r2SCAN+rVV10 predicts that the reaction Mo(MeCp)(CO)2(NO) → Mo(MeCp)(CO)2* + NO* (Mo(MeCp)(CO)2(NO) = dicarbonyl(methylcyclopentadienyl)(nitrosyl)molybdenum) on clean C54-TiSi$_{2}$(001) surface (1.57 nm² supercell) (remark: not checked against measurements; the slab has a lower form) has a reaction energy (from the separated reactants to the adsorbed products) of -5.42 eV. RPBE//rev-vdW-DF2 gives the H-elimination step SiHOCH(CH$_{2}$N(CH$_{3}$)$_{2}$)(CH$_{3}$)(ad) → SiOCH(CH$_{2}$N(CH$_{3}$)$_{2}$)(CH$_{3}$)(ad) + H(ad) on Cu(111) (remark: not checked against measurements) a reaction energy (each species adsorbed separately) of 0.09 eV. RPBE//r2SCAN+rVV10 predicts that the reaction Hf(NMe2)4 → Hf(NMe2)3* + NMe2* (dissociative adsorption) on bare AlN film surface, (10$\bar{1}$0) orientation (0.93 nm² surface cell) (remark: not checked against measurements) has a reaction energy (from the separated reactants to the product) of -1.80 eV and a reaction energy (from the separated reactants to the product, at the best site found) of -2.14 eV. rev-vdW-DF2//r2SCAN+rVV10 gives the ligand transfer O* + SOCl2 → O-SOCl* + Cl*, which hands Cl to a top Y atom (originally bonded to 5 O) on bare bixbyite Y2O3(111) (1.94 nm² cell) (remark: not checked against measurements; the ligand ends on another atom) a reaction energy (from the separated reactants to the product, at the best site found) of -3.64 eV. rev-vdW-DF2//r2SCAN+rVV10 gives the reaction O-H* + Hf(NMe2)4 → O-Hf(NMe2)3* + HNMe2 (first ligand exchange) on TiN(111), with a full layer of O in the places of the next N, and H on one O in three (0.93 nm² cell) (remark: not checked against measurements; other bonds change too) a reaction energy (from the separated reactants to the separated products) of -2.91 eV and a reaction energy (from the separated reactants to the adsorbed products, before desorption) of -2.70 eV. RPBE//rev-vdW-DF2 gives the reaction cyclo[CCCHCHCH]* → CCHCHCHC* on Si-terminated TaSi2(10-12) (remark: not checked against measurements; the surface itself rearranges) a reaction energy (each species adsorbed separately) of 0.14 eV. rev-vdW-DF2//r2SCAN+rVV10 gives the reaction SiMe3(NMe2) → SiMe3* + NMe2* (dissociative adsorption) on bare monoclinic WO3(001) (1.08 nm² cell) (remark: not checked against measurements; a structure isn't fully relaxed) a reaction energy (from the separated reactants to the product) of -0.67 eV. RPBE//r2SCAN+rVV10 predicts that the reaction BuNH2 → C4H10N* + H* (by C-H scission; BuNH2 = butylamine) on clean Mo(110) (1.12 nm² supercell) (remark: not checked against measurements) has a reaction energy (from the separated reactants to the adsorbed products) of -0.25 eV. r2SCAN+rVV10 predicts that the reaction C6H5S* + H2O → PhSH + OH* at a full inhibitor layer of benzenethiol (bound by PhSH + OH* → C6H5S* + H2O; 4.2 per nm²) on amorphous HfO$_{2}$ surface with an OH density of 6.7 nm⁻² (1.19 nm² supercell) (remark: this method missed its lab check on layers' densities and losses; one patch of a glass that a learned potential made) has a reaction energy (from the separated reactants to the adsorbed products) of -0.75 eV, a reaction energy (from the separated reactants to the separated products) of 0.03 eV and a desorption energy of the gaseous product of 0.78 eV. rev-vdW-DF2//r2SCAN+rVV10 gives the reaction O-H* + O-AlEt2* → (O)2AlEt* + C2H6 (later ligand exchange; following O-H* + AlEt3 → O-AlEt2* + C2H6; the grafted Al is bonded to one O and one OH of the surface) on amorphous SiO$_{2}$ surface with an OH density of 4.1 nm⁻² (1.45 nm² surface cell) (remark: not checked against measurements; one patch of a glass that a learned potential made) a reaction energy (to the separated products) of -0.73 eV, a reaction energy (to the adsorbed products, before desorption) of -1.14 eV and a desorption energy of the gaseous product of 0.42 eV. r2SCAN+rVV10 gives the reaction SiH2Cl* + H* → SiH2* + HCl(g) (elimination from an adsorbed fragment; the group's Cl leaves with the other site's H, and its Si atom bonds to that site) at two neighbouring rebonded atoms at a step's foot (Si-SiH2Cl and Si-H) on otherwise hydrogen-terminated Si(001) 2x1 surface with rebonded SB-type steps (4.73 nm² surface cell) (remark: not checked against measurements) a reaction energy (to the separated products) of 2.09 eV, a reaction energy (to the adsorbed products, before desorption) of 1.88 eV and a desorption energy of the gaseous product of 0.21 eV. optB88-vdW//rev-vdW-DF2 gives the reaction AlH(N(CH3)2)2* → Al(N(CH3)2)2* + H* on Al-terminated θ-CuAl2(001) (remark: this method puts whole depositions too far uphill) a reaction energy (each species adsorbed separately) of 0.35 eV.